Calculations on the etch step (*O)2Si(OH)2 + HF(g) + H2O(g) → (*O)SiF(OH)2 + *OH + H2O(g) (HF breaking the Si-O back bond, with H2O as the proton's relay) on a-SiO2, surface OH number density = 4.1 per nm² (1.45 nm² cell, Si site starting with 1.60, 1.63, 1.64 and 1.64 Å bonds to O) with rev-vdW-DF2//r2SCAN+rVV10 (remark: r2SCAN+rVV10 missed its lab check on barriers; a better way to the gas may need less; one patch of a glass that a learned potential made; one site of one small amorphous model; the surface is metastable, as it has a lower form) yield an overall activation barrier including product desorption (maximum energy increase from any state to a subsequent one) of 0.95 eV.

With BEEF-vdW on rescaled rev-vdW-DF2 geometries, we obtain for inward diffusion of O at the Ru(10-11) surface (the most weakly bound atom of an adsorbed layer of 15.1 O atoms/nm² (10 per cell), with the others left on the surface, from its most stable site on the surface to that up to 2.15 Å deep) (remark: not checked against measurements; a lower route may have been missed; the highest saddle may be that of a move along the surface) a zero-point-exclusive overall barrier height of 2.22 eV.

With rev-vdW-DF2//r2SCAN+rVV10, we obtain for the ligand transfer F* + SiCl(CH3)3 → Cl* + SiF(CH3)3, which hands Cl to a top Zn atom (originally bonded to 4 F and 1 O) on (10-10) surface of fluorinated wurtzite-type ZnO, 11.9 F atoms/nm² (lateral cell area of 1.34 nm²) (remark: r2SCAN+rVV10 missed its lab check on barriers; a more strongly bound state lies off this path; the surface is metastable, as it has a lower form) an overall activation barrier including product desorption (maximum energy increase from any state to a subsequent one) of 0.65 eV.